{"formula": "3R beta-CuCNS", "sg": "R3m", "case": "Se substituting for N, 1 in 13", "xc": "r²SCAN+rVV10", "total magnetic moment per cell [Bohr magnetons]": 1, "largest local spin magnetic moment μ_spin [Bohr magnetons]": 0.371}
{"formula": "CoPd5As", "sg": "P4/mmm, no. 123", "xc": "PBEsol+DMFT", "max. long-lived d moment (PM state) [Bohr magnetons]": 1.914, "maximum instantaneous local moment of a d shell [Bohr magnetons]": 2.015}
{"formula": "SC16 GaAs", "sg": "Pa-3", "case": "Sc substituting for Ga, 1 in 16", "xc": "r²SCAN0", "computed largest spacing between adjacent energy levels near the Fermi level [eV]": 1.118, "computed highest occupied to lowest unoccupied eigenvalue gap [eV]": 1.118, "experiment": "undoped GaAs (sphalerite, F-43m): band gap 1.42 eV (298 K)"}
{"formula": "Pt2AuTe3", "sg": "P-3m1", "xc": "r²SCAN+SOC", "remark": "doubtful: it includes the strain energy of another functional's geometry", "ΔEf [eV/atom]": -0.3}
{"formula": "Fe2Si3", "sg": "P-3m1", "case": "neutral Si-on-Fe antisite, 30-atom cell, Si-rich", "xc": "PBEsol", "formation enthalpy [eV]": 0.2}
{"formula": "CaPt2GeSi(100) slab", "sg": "P4/nmm, no. 129", "case": "d_slab = 8.5 Å", "xc": "r²SCAN+SOC", "DOS within ~0.2 eV of EF [states/eV per atom]": 0.547}
{"formula": "CsVMo2O8(10-10) slab", "sg": "P-3m1, no. 164", "case": "d_slab = 14.7 Å", "xc": "PBEsol", "largest local spin magnetic moment μ_spin [Bohr magnetons]": 1.272}
{"formula": "Pd2Se3", "sg": "R-3c", "case": "neutral Se-on-Pd antisite, 30-atom cell", "xc": "OFR2", "DOS within ~0.4 eV of EF [states/eV per atom]": 0.518}
{"formula": "Sc2Ir5B4", "sg": "Fmmm", "case": "neutral Ir vacancy (site 2 of 3), 33-atom cell", "xc": "HSE06", "DOS within ~0.4 eV of EF [states/eV per atom]": 0.268}
{"formula": "Fe4CoPdNi2", "sg": "I4mm", "xc": "PBEsol", "remark": "without LO-TO splitting", "highest-frequency Γ mode without LO–TO splitting [cm^-1]": 297}
{"formula": "ZrTiSnS6", "case": "neutral Sn antisite on the Ti site in a sheet, pure-element reservoirs, 36-atom supercell", "xc": "LDA", "remark": "doubtful: it includes the strain energy of another functional's geometry", "formation enthalpy [eV]": 3.0}
{"formula": "Mg4IrPtAl2", "sg": "P-6m2", "case": "(11-20) surface, 8.6 Å film", "xc": "HSE06", "work function Φ [eV]": 4.2}
{"formula": "Ga3Al3PAs5", "sg": "Pm, no. 6", "case": "neutral Al vacancy (site 3 of 3), pure-element reservoirs, 24-atom supercell", "xc": "PBEsol", "remark": "doubtful", "formation enthalpy [eV]": 3.8}
{"formula": "FrPtF6", "sg": "R-3m, no. 166", "xc": "PBEsol", "DOS within ~0.4 eV of EF [states/eV per atom]": 0.970}
{"formula": "damiaoite (PtIn2)", "case": "In-site Au, substitution level 1/16", "xc": "r2SCAN", "a-axis lattice constant [Å]": 6.390, "average distance from the dopant site to its 4 nearest neighbors [Å]": 2.809, "ΔV_atom/V_atom [%]": -0.639}
{"formula": "Nb2C", "sg": "P-3m1, no. 164", "case": "Nb-site Au, substitution level 1/18", "xc": "rVV10", "remark": "doubtful: it includes the strain energy of another functional's geometry", "substitution energy [eV]": 2.5}
{"formula": "Sc2Pd3Sn2", "sg": "R3m", "case": "(11-20) surface, 9.1 Å film", "xc": "r2SCAN", "work function Φ [eV]": 4.0}
{"formula": "Hf4NbZn5(101) slab", "sg": "P4/mmm, no. 123", "case": "d_slab = 9.8 Å", "xc": "BEEF-vdW", "DOS within ~0.2 eV of EF [states/eV per atom]": 0.927}
{"formula": "Pd3S2(10-11) slab", "sg": "R32, no. 155", "case": "d_slab = 8.7 Å", "xc": "optB88-vdW", "DOS within ~0.2 eV of EF [states/eV per atom]": 0.454}
{"formula": "Sc4ZrCu5", "sg": "P4/mmm", "xc": "HISS", "DOS within ~0.2 eV of EF [states/eV per atom]": 0.591}
{"formula": "HfWRuC", "sg": "P-6m2, no. 187", "case": "neutral C vacancy, pure-element reservoirs, 32-atom supercell", "xc": "MACE-MPA-0 (machine-learned potential)", "formation enthalpy [eV]": 1.6}
{"formula": "Ti3Pd4In2", "sg": "P-3m1, no. 164", "xc": "PBEsol", "average volume per atom [Å3/atom]": 16}
{"formula": "TiZr2TaSe8", "sg": "C2/m, no. 12", "xc": "optB88-vdW", "DOS within ~0.4 eV of EF [states/eV per atom]": 0.387}
{"formula": "CsLiMgS2(100) slab", "sg": "I-4m2, no. 119", "case": "d_slab = 4.2 Å", "xc": "HSE06", "VBM depth below vacuum [eV]": 5.2}
{"formula": "HfSnSe4", "sg": "P21/m, no. 11", "case": "2D sheet, number of layers: 1", "xc": "MACE-MPA-0+D3(BJ) (machine-learned potential)", "cleavage energy Ecl [J m⁻²]": 0.4}
{"formula": "TaPt2SSe5", "sg": "Cm", "case": "sheet, 1 layer", "xc": "LDA", "DOS within ~0.2 eV of EF [states/eV per atom]": 0.451}
{"formula": "AuAlClBr3", "sg": "P1, no. 1", "xc": "rVV10", "bulk elastic modulus [GPa]": 12}
{"formula": "La4YSe5", "sg": "I4/mmm, no. 139", "xc": "r²SCAN+SOC", "DOS within ~0.4 eV of EF [states/eV per atom]": 0.566}
{"formula": "Ti2Co2NiSi4", "sg": "P-3m1, no. 164", "xc": "PBEsol", "bulk elastic modulus [GPa]": 172}
{"formula": "PtBiSe", "sg": "P213, no. 198", "case": "Bi-site W, substitution level 1/8", "xc": "vdW-DF-cx", "DOS within ~0.4 eV of EF [states/eV per atom]": 0.446}
{"formula": "alpha-ThCl4", "xc": "r²SCAN+SOC", "ΔEf [eV/atom]": -2.5, "experiment": "formation enthalpy -1186.8 kJ/mol (tetragonal, 298 K)"}
{"formula": "Bi2Sb2S3Te3", "case": "neutral Te vacancy (6-fold site) in a sheet, pure-element reservoirs, 20-atom supercell", "xc": "HSE06", "remark": "doubtful: it includes the strain energy of another functional's geometry", "formation enthalpy [eV]": 1.4}